Crystal & Symmetry & Case & Method & Result \\
\hline
In4NPAs2 & Pmm2 & Al substituting for In (next to 1 N), 1 in 16 & r2SCAN+D3(BJ)-ATM & theoretical highest occupied to lowest unoccupied eigenvalue gap 0.000 eV \\
In2Al5P3Sb4 & Cm & neutral Sb vacancy (site 2 of 4), 42-atom cell & OFR2 & theoretical highest occupied to lowest unoccupied eigenvalue gap 0.000 eV \\
SrAl4O7 (strontium dialuminate) & #15 & As_{O} center (site 1 of 4), substitution level 1/28 & CAM-B3LYP & theoretical highest occupied to lowest unoccupied eigenvalue gap 4.837 eV; total spin magnetic moment of the cell 1 μ_B; highest spin moment of any atom 0.368 μ_B \\
SnHf2S3Se3 & #156 & - & rVV10 & theoretical highest occupied to lowest unoccupied eigenvalue gap 0.182 eV \\